Computed values

[r2SCAN+rVV10] SrBi2Cu2O4Se2 (space group I4/mmm): 6s-projected electron count per Bi site in the occupied bands = 1.6, occupied Bi 6s band center relative to the Fermi level = -8.35 eV, 6p-projected electron count per Bi site in the occupied bands = 1.5, occupied Bi 6p band center relative to the Fermi level = -3.23 eV, 3d-projected electron count per Cu site in the occupied bands = 9.6, occupied Cu 3d band center relative to the Fermi level = -2.56 eV
[r2SCAN] YPt2Zn intermetallic (space group R-3m): DOS at EF = 0.34 per eV per atom